Calculated properties

Formula & Space group & Case & Functional & Remark & Result \\
\hline
wurtzite zinc monoxide & - & nearest-neighbor Ag_Zn–V_O pair, net spin 1 μB at charge +2 and 0 μB at charge +1 & DFT (r2SCAN) & one vibration describes it poorly; one charge would lose its carrier to a band; from an extrapolated curve; such barriers missed their lab check, and real ones can be far lower & Marcus-theory energy barrier to electron capture, initial charge +2 0.42 eV; Marcus hole-capture barrier, q = +1 0.46 eV \\
HfZrO4 & Pc & N on O's site, on the O site with 2 Hf + 1 Zr neighbours at a mean 2.11 Å, net spin 1 μB at charge +2 and 0 μB at charge +1, in a metastable form at charge +1 & DFT (r2SCAN) & - & generalized coordinate change ΔQ, charge states +2/+1 2.74 amu^½ Å; maximum atomic displacement between charge states +2 and +1 0.26 Å \\